Simulation summary

formula & space group & system & theory & result \\
\hline
AlNbO4 & I-4m2 & neutral O interstitial, 30-atom cell & r²SCAN & maximum host-atom displacement Δr$_{max}$ 0.224 Å \\
Hf2NbN3 & Immm & (001) surface, 4.7 Å film & GGA-PBEsol & near-Fermi-level density of states (DOS, window half-width ≈ 0.2 eV) 0.664 states/eV per atom \\
tin disulfide & - & substitutional As on the S site in a sheet, 1 in 24 & GGA-PBEsol & total spin moment per cell 1 μB; largest local spin magnetic moment μ$_{spin}$ 0.198 μB \\
Sn3SiO8 & P2 & - & GGA-PBEsol & average volume per atom 10.8 Å^3/atom \\
Zr$_4$PtZn & - & (100)-oriented film, about 11 Å thick ({001} on the underlying tetragonal axes), with Hf for the outermost Zr & WC & near-Fermi-level density of states (DOS, window half-width ≈ 0.2 eV) 1.194 states/eV per atom \\
orthorhombic platinum silicide(001) & Pnma & 8.9 Å film & GGA-PBE & near-Fermi-level density of states (DOS, window half-width ≈ 0.2 eV) 0.381 states/eV per atom \\
Mg$_4$S$_3$Te & P3m1 & - & GGA-PBEsol & lattice parameter a 4.156 Å; lattice constant c 13.31 Å; calculated density 2.678 g/cc; average distance from each atom to its closest neighbor 2.483 Å; shortest interatomic distance d$_{min}$ 2.447 Å \\
FeCo2Pt & Pmmm & neutral Co vacancy, 32-atom cell & r2SCAN+rVV10 & near-Fermi-level density of states (DOS, window half-width ≈ 0.4 eV) 0.840 states/eV per atom; spin polarisation near the Fermi level -68.10 %; total spin moment per cell 54.84 μB; largest local spin magnetic moment μ$_{spin}$ 3.035 μB \\